[GGA-PBEsol] Pb5S2SeTe2 (space group Imm2) (remark: doubtful: the gap is so narrow that the bands may be inverted): direction-averaged hole mass m_h (harmonic mean) = 0.105 m₀
[r²SCAN] RbLi2InCl6 (space group R-3) (remark: doubtful): direction-averaged hole mass m_h (harmonic mean) = 1.711 m₀
[AM05] Mg3SSe2 (space group Pm): direction-averaged hole mass m_h (harmonic mean) = 0.642 m₀
[r²SCAN] InNbO4 (space group C2): direction-averaged hole mass m_h (harmonic mean) = 3.125 m₀
[GGA-PBEsol] CaNbO6V (space group Cm) (remark: doubtful): direction-averaged hole mass m_h (harmonic mean) = 3.735 m₀
[SCAN+rVV10] BaCd2Cs2O4 (space group C2/m) (remark: doubtful): direction-averaged hole mass m_h (harmonic mean) = 1.975 m₀
[GGA-PBEsol] Mg3ZnTe4 (space group Cm): direction-averaged hole mass m_h (harmonic mean) = 0.415 m₀, maximum zone-centre phonon frequency ω_max of the modelled cell = 281.5 cm-1
[HSE] AsCdPSn (space group I212121): direction-averaged hole mass m_h (harmonic mean) = 0.121 m₀